crystal & space group & case & functional & result \\
\hline
Co & - & slab cut parallel to the (111) plane, t ≈ 8 Å, outermost Co atoms replaced with Pd & DFT-PBEsol & E$_{vac}$ − E$_F$ 5.17 eV \\
TaRb$_3$O$_8$ & I$\bar{4}$2m & N substituting for O (N$_{\mathrm{O}}$) (site 1 of 2), sublattice concentration 1/16 & revTPSS & M$_{tot}$ per cell 1 μB; maximum atom-resolved spin moment 0.464 μB \\